TlTmSe2 (R-3m) by r2SCAN+rVV10 → formation energy -1.60 eV/atom
ordered BaIn1.5Ga2.5 (P-4m2) by r²SCAN → mean Bader charge (Ba) 1.24 e, mean Bader charge (In) -0.27 e, mean Bader charge (Ga) -0.33 e
C8H7IO2Ru (P-1) by r2SCAN+rVV10 → electron mass (at 4° from [110]) 0.95 m_e, electron mass (at 2° from [1−10]) 5.1 m_e
Sc4BiP3 (P63/mmc) by r²SCAN → resistivity times mean free path along worst axis 216 ×10⁻¹⁶ Ω m²
Cs2Yb2SbP (P4mm) by r2SCAN+rVV10 → reflectance (450 nm) 29 %, reflectance (550 nm) 23 %, reflectance (633 nm) 20 %, reflectance (650 nm) 20 %
BaAg4Se3 (Cmcm) by r²SCAN → elastic constant (C11) 96.1 GPa, elastic constant (C12) 39.7 GPa, elastic constant (C13) 36.1 GPa, elastic constant (C22) 53.7 GPa, elastic constant (C23) 38.0 GPa, elastic constant (C33) 61.4 GPa
YbAu2 (I4/mmm) by r²SCAN → colour CIELAB (L*) 79, colour CIELAB (a*) -7, colour CIELAB (b*) 4, colour CIELAB (C*) 8
Ba3Mg7Al2 (R-3m) by r²SCAN → density 2.93 g/cm³
YTe5 (Cmcm) by r2SCAN+rVV10 → volume 35.9 Å³/atom
Ba2Ca6Pt (Fm-3m) by r²SCAN → permittivity at 633 nm (ε1) -5.5, permittivity at 633 nm (ε2) 9.1
ZnIn4P4S (R3m) by r2SCAN+rVV10 shifted to the HSE06 gap → refractive index at 589 nm (across c) 3.19, refractive index at 589 nm (along c) 3.25
Y2Ni15Zn2 (R-3m) by r²SCAN (remark: metallic, and in good metals electrons carry most of the heat) → bulk over shear modulus 2.20, longitudinal sound speed 5.70 km/s, transverse sound speed 3.03 km/s, mean sound speed 3.39 km/s, Debye temperature 435 K, minimum lattice thermal conductivity 1.2 W/(m K)
Zr2MnPd (P4/mmm) by r²SCAN (remark: metallic, and in good metals electrons carry most of the heat) → bulk over shear modulus 2.52, longitudinal sound speed 4.64 km/s, transverse sound speed 2.36 km/s, mean sound speed 2.65 km/s, Debye temperature 297 K, minimum lattice thermal conductivity 0.74 W/(m K)
Sr5Sb3O (I4/mcm) by HSE → computed least direct gap 0.32 eV
Nb7Mo5 (Cmmm) by r²SCAN → states at the Fermi level per eV per atom of its element (Nb 4d) 0.64, states at the Fermi level per eV per atom of its element (Mo 4d) 0.49
Mn2BrCl4 (Fdd2) by HSE → computed band gap 0.00 eV
Ba2ScAg3Sb4 (P-4m2) by r2SCAN+rVV10 → site moments (Sc) 0.23 μB
Sr2GaSn (Amm2) by r²SCAN → computed band gap with spin-orbit coupling 0.00 eV
Sc12Mg3Hf (P4/mmm) by r²SCAN → mean Bader basin volume (Sc) 22.0 Å³, mean Bader basin volume (Mg) 26.1 Å³, mean Bader basin volume (Hf) 47.6 Å³
ordered Ge0.125Si0.875O2 (P3121) by r²SCAN → distance to the next valence band 0.00 eV
MnPt2Au (P4/mmm) by r²SCAN → site moments (Mn) 4.18 μB, site moments (Pt) 0.14 μB, site moments (Au) 0.06 μB
La7Ru3 (Pnma) by r²SCAN → elastic constant (C44) 9.9 GPa, elastic constant (C55) 18.4 GPa, elastic constant (C66) 13.8 GPa
Fe3Co2Pt3 (Immm) by r²SCAN → elastic constant (C11) 271 GPa, elastic constant (C12) 195 GPa, elastic constant (C13) 189 GPa, elastic constant (C22) 241 GPa, elastic constant (C23) 178 GPa, elastic constant (C33) 270 GPa
Zr2Mn2Si2C (C2/m) by r2SCAN+SOC → magnetic anisotropy constant 0.54 MJ/m³, magnetic anisotropy energy 0.17 meV per magnetic atom